DFT results

## V2AgAl (space group P4/nmm, #129)
r2SCAN meta-GGA results
DOS at E_F: 0.26 per eV per atom

## SrCrSnAs2 (space group R-3m)
r2SCAN meta-GGA results
DOS at E_F: 0.17 per eV per atom

## LuMoGe (space group Pnma, #62)
r2SCAN meta-GGA results
DOS at E_F: 0.41 per eV per atom

## Fe32AsSe8S23 (space group Cm, #8)
r2SCAN meta-GGA results
DOS at E_F: 0.17 per eV per atom

## Fe3Ni3Sb4 (space group P2/m, #10)
r2SCAN+rVV10 results
DOS at E_F: 0.50 per eV per atom

## Sr3Ti2VN6 (space group P4/nmm)
r2SCAN meta-GGA results
DOS at E_F: 0.09 per eV per atom

## hexagonal close-packed Ba
r2SCAN meta-GGA results
DOS at E_F: 1.534 per eV per atom

## Cu2TiO4 (space group Imma)
r2SCAN meta-GGA results
DOS at E_F: 0.214 per eV per atom

## Ca2La3Ge5 (space group Cmcm)
r2SCAN meta-GGA results
DOS at E_F: 0.47 per eV per atom

## Al2GeSb2 (space group P63/mmc, #194)
r2SCAN+rVV10 results
DOS at E_F: 0.133 per eV per atom

## GdInO2 (space group C2/m, #12)
r2SCAN meta-GGA results
DOS at E_F: 0.07 per eV per atom

## NbCo2 (space group I4/mmm, #139)
r2SCAN+rVV10 results
DOS at E_F: 0.569 per eV per atom

## In6B (space group P1, #1)
r2SCAN meta-GGA results
DOS at E_F: 0.21 per eV per atom

## Ti2V3P5 (space group Cmcm, #63)
r2SCAN+rVV10 results
DOS at E_F: 0.48 per eV per atom

## SrTiO2 (space group P4/nmm, #129)
r2SCAN+U results
DOS at E_F: 0.17 per eV per atom

## FeIn4Si5 (space group P3m1, #156)
r2SCAN meta-GGA results
DOS at E_F: 0.20 per eV per atom

## LaZrO2 (space group Fd-3m)
r2SCAN meta-GGA results
DOS at E_F: 0.546 per eV per atom